First-principles data

monoclinic Cs2PdPt2S4 (C2/m, #12)
functional: r2SCAN meta-GGA
remark: doubtful: it includes the strain energy of another functional's geometry
ΔE_mix vs. Fmmm Cs2Pt3S4 and Fmmm Cs2Pd3S4: -4.416 meV atom⁻¹